Q: What does vdW-DF-cx give for Ba2ScTiO6 in Fm-3m, #225?
A: The density of states within about 0.4 eV of the Fermi energy is 0.659 states/eV per atom and the maximum site-projected spin moment is 0.013 Bohr magnetons.

Q: What does r²SCAN+rVV10 give for φ-Mn3Al10?
A: The heat of formation is -0.22 eV per atom.